{"formula": "orthorhombic SrZrO₃ (010)/CdGeAs₂ (100) interface", "xc": "r²SCAN+rVV10", "work of separation [J m⁻²]": 1.09, "shortest interfacial contact distance [Å]": 1.80, "interface dipole potential step ΔV [eV]": -0.553}
{"formula": "TaW₃", "sg": "#225", "xc": "r2SCAN", "magnetic moment [μ_B/atom]": 0.00}
{"formula": "Mg₃Al₂SnTe₈", "sg": "#81", "case": "carriers: electrons", "xc": "HSE06", "effective mass m* of electrons along the axis of smallest mass from the HSE06 hybrid functional [m_e]": 0.27, "largest principal electron effective mass (HSE06) [m_e]": 0.28, "assured conduction-band density of states effective mass at the HSE06 level [m_e]": 0.25, "n-type Fermi surface complexity factor Nv*K* from HSE06": 1, "assured electron Fermi-surface complexity factor Nv*K* at the HSE06 level": 0.9, "minimum vertical separation between the two lowest conduction bands near the CBM (HSE06) [eV]": 1.14}
{"formula": "SnS₂ (0001)/WS₂ (0001) interface", "xc": "r²SCAN+rVV10", "work of separation [J m⁻²]": 0.267, "shortest interfacial contact distance [Å]": 3.45, "interface dipole potential step ΔV [eV]": 0.0287}
{"formula": "I41/amd Sn(100) on P63mc AlN(10-10)", "xc": "r²SCAN+rVV10", "remark": "this method failed a lab check: work of separation", "work of separation [J m⁻²]": 1.13}
{"formula": "Mo (111)/PbTi₃O₇ (001) interface", "xc": "r²SCAN+rVV10", "remark": "this method failed a lab check: work of separation", "work of separation [J m⁻²]": 2.05}
{"formula": "Fe (100)/MgO (100) interface", "xc": "r²SCAN+rVV10", "remark": "this method failed a lab check: work of separation", "work of separation [J m⁻²]": 2.01}
{"formula": "Fm-3m Pd(100) on Fm-3m NaCl(100)", "xc": "r²SCAN+rVV10", "remark": "this method failed a lab check: work of separation", "work of separation [J m⁻²]": 0.667}